Simulation summary

At the PBEsol level, ordered Ga0.5Al1.5O3 (space group R-3) (ordering with R-3 symmetry, 50% of pairs unlike) shows an energy relative to the ordered R3 structure of 3.244 meV per atom.
At the SevenNet-0 (machine-learned potential) level, ScAl3O6 (space group R32) (ordering with R32 symmetry, 38% of pairs unlike) shows an energy relative to the ordered R3 structure of 2.547 meV per atom.